First-principles data

formula & symmetry & case & method & remark & result \\
\hline
PbScBa$_2$O$_6$ & Fm$\bar{3}$m & neutral C at an interstitial site ($\mathrm{C_{i}}$), 30-atom supercell, elemental reference states & DFT (r2SCAN) & doubtful & formation enthalpy -3.2 eV \\
HfAs & R3m & neutral C at an interstitial site ($\mathrm{C_{i}}$), 28-atom host supercell & DFT (r2SCAN) & - & DOS within ~0.4 eV of E$_F$ 0.271 states/eV per atom \\
CoMg$_4$ & C2/c & - & DFT (r2SCAN) & - & DOS within ~0.2 eV of E$_F$ 0.432 states/eV per atom; near-E$_F$ spin polarization -17.08 %; largest on-site spin moment 1.450 Bohr magnetons \\
Ir$_5$Ru$_4$V$_4$ (100) & I4/m & 9.7 Å thick & DFT (PBEsol) & - & DOS within ~0.2 eV of E$_F$ 1.040 states/eV per atom \\